Compound, Case, Theory, Remark, ¹¹⁵In NQCC (C_Q) [MHz]
amorphous InGaZnO4 (a-InGaZnO4), "In atom (bonded to 5 O and 1 H; to 6 O without the defect; 2.21 Å from the defect) at an O vacancy holding one H (charge +1; as H on metal; the missing O was bonded to 3 In and 1 Zn; nearest metals In at 2.1 Å, In at 2.3 Å, In at 2.4 Å, Zn at 2.4 Å and Zn at 3.0 Å)", HSE06 on r²SCAN geometries, "such values missed their lab check, which had only other elements; a learned potential made the glass", 223